| Compound | Symmetry | System | Method | Calculated VBM–CBM gap [eV] |
|---|---|---|---|---|
| Sc2InSe | R-3m | (11-20) surface, 7.3 Å film | HISS | 0.00 |
| Cr4W3V | No. 123 | - | PBEsol+DMFT | 0.00 |